{"compound": "tetragonal CuGa2AsSe2", "space_group": "I-4m2, no. 119", "system": "substitutional Bi impurity at the Se site, sublattice concentration 1/10", "method": "mBEEF", "remark": "doubtful: it includes the strain energy of another functional's geometry", "substitutional energy [eV]": 1.80}
{"compound": "Sc2Pd2Ge3", "space_group": "Cmcm", "system": "(010) surface, 8.8 Å film", "method": "hybrid DFT (HSE06)", "theoretical E_gap [eV]": 0.00}
{"compound": "SrSeO3", "space_group": "Pnma", "system": "Zr substituting for Se, 1 in 8", "method": "hybrid DFT (HSE06)", "substitutional energy [eV]": -5.30}
{"compound": "Ta2V2CN3", "space_group": "P3m1", "system": "(11-20) surface, 4.7 Å film", "method": "hybrid DFT (HSE06)", "remark": "doubtful: it includes the strain energy of another functional's geometry", "γ_surf [J/m^2]": 1.25}
{"compound": "RaSrHfSnO6", "space_group": "F-43m", "system": "Y substituting for Ra, 1 in 4", "method": "DFT (r2SCAN)", "substitutional energy [eV]": 2.35}
{"compound": "monoclinic tin platinum sulfide Sn2PtS6", "space_group": "C2/m, no. 12", "system": "substitutional Br impurity at the S site (next to 1 Pt and 2 Sn), sublattice concentration 1/18", "method": "rev-vdW-DF2", "substitutional energy [eV]": 0.40}
{"compound": "Ta4Rh intermetallic", "system": "film with its surfaces parallel to the (110) planes, approximately 10 Å thick, {310} in cubic notation, with titanium replacing the outermost tantalum", "method": "hybrid DFT (HSE06)", "DOS within ~0.2 eV of EF [states/eV per atom]": 0.752}
{"compound": "orthorhombic AlIn2Ga3As2Sb4", "space_group": "C222, no. 21", "method": "hybrid DFT (HSE06)", "theoretical E_gap [eV]": 0.00}
{"compound": "tetragonal BaMgPt2Al intermetallic", "space_group": "I-4m2, no. 119", "system": "(100) slab, 4.3 Å thick layer", "method": "DFT-LDA", "remark": "doubtful", "DOS within ~0.2 eV of EF [states/eV per atom]": 0.516}
{"compound": "orthorhombic lanthanum bismuth antimonide LaBi2Sb2(010) slab", "space_group": "Cmcm, no. 63", "system": "13.7 Å thick layer", "method": "DFT-LDA", "DOS within ~0.2 eV of EF [states/eV per atom]": 0.691}
{"compound": "monoclinic SnGe2Si5", "space_group": "Pm, no. 6", "system": "substitutional P impurity at the Ge site (next to 3 Si and 1 Sn), sublattice concentration 1/8", "method": "r2SCAN+rVV10", "substitutional energy [eV]": 0.33}
{"compound": "monoclinic yttrium scandium indium nitride Y2Sc3InN6", "space_group": "Pm, no. 6", "system": "neutral In antisite on the Sc site (site 2 of 3), 24-atom host supercell, chemical potentials taken from the elemental phases", "method": "optB86b-vdW", "remark": "doubtful: it includes the strain energy of another functional's geometry", "E_form [eV]": 4.49}
{"compound": "orthorhombic SrMgGa intermetallic", "space_group": "Pnma, no. 62", "method": "DFT (r2SCAN)", "atomic volume [A^3/atom]": 27.2}
{"compound": "stannite Cu2ZnSiTe4", "system": "substitutional Zr impurity at the Zn site, sublattice concentration 1/5", "method": "r2SCAN+D3(BJ)", "remark": "doubtful: the run may have ended in a false, metastable or unconverged electronic or spin state", "net μ_spin per cell [Bohr magnetons]": 0.499, "largest local spin magnetic moment μ_spin [Bohr magnetons]": 0.304}
{"compound": "sanmartinite (ZnWO4)", "system": "substitutional Ru impurity at the W site, sublattice concentration 1/4", "method": "r2SCAN+rVV10", "net μ_spin per cell [Bohr magnetons]": 2, "largest local spin magnetic moment μ_spin [Bohr magnetons]": 0.992}
{"compound": "trigonal magnesium zinc sulfide MgZnS2", "space_group": "P3m1, no. 156", "system": "substitutional Au impurity at the Mg site, sublattice concentration 1/9", "method": "DFT (r2SCAN)", "theoretical maximum gap around the Fermi energy [eV]": 2.367, "theoretical HOMO-LUMO energy gap ΔEHL [eV]": 0.000}
{"compound": "tetragonal Rh4CuZnGa2 intermetallic", "space_group": "P4/mmm, no. 123", "system": "substitutional Pt impurity at the Cu site, sublattice concentration 1/4", "method": "OFR2", "remark": "doubtful: it includes the strain energy of another functional's geometry", "substitutional energy [eV]": 0.62}
{"compound": "tetragonal ZrGeO4", "space_group": "I4_1/a, no. 88", "system": "substitutional Er impurity at the Zr site, sublattice concentration 1/4", "method": "DFT (PBEsol)", "unit-cell edge length a [Å]": 4.891, "cell length c [Å]": 10.60, "mean dopant–neighbour distance over the 8 closest atoms [Å]": 2.266, "relative variation of the volume per atom [%]": 1.562}
{"compound": "HfGe3O8", "space_group": "P2/m", "system": "neutral O vacancy (site 2 of 4), 48-atom cell", "method": "DFT (r2SCAN)", "average outward displacement of the defect's nearest neighbors [Å]": -0.015, "largest displacement magnitude among host-lattice atoms [Å]": 0.071}
{"compound": "tetragonal Ba2CuGa7 intermetallic", "space_group": "P4mm, no. 99", "system": "neutral vacancy on the Ba sublattice (next to 4 Cu and 12 Ga), supercell of 30 atoms", "method": "DFT (r2SCAN)", "average outward displacement of the defect's nearest neighbors [Å]": -0.082, "largest displacement magnitude among host-lattice atoms [Å]": 0.183}
{"compound": "CsY2TlSe4", "space_group": "P-6m2", "system": "(11-20) surface, 6.2 Å film", "method": "DFT (r2SCAN)", "E_vac − E_VBM [eV]": 4.22}
{"compound": "cubic Laves phase LaAl2", "space_group": "Fd-3m, no. 227", "system": "substitutional Pb impurity at the Al site, sublattice concentration 1/32", "method": "DFT (r2SCAN)", "unit-cell edge length a [Å]": 8.164, "mean dopant–neighbour distance over the 6 closest atoms [Å]": 3.004, "relative variation of the volume per atom [%]": 1.153}
{"compound": "Nb8NiPt3", "space_group": "C2/m", "method": "MACE-MPA-0 (machine-learned potential)", "ΔEf [eV/atom]": -0.34}
{"compound": "Li2BaMg2Si2", "space_group": "R-3m", "system": "Cd substituting for Li, 1 in 14", "method": "r2SCAN+SOC", "substitutional energy [eV]": 0.49}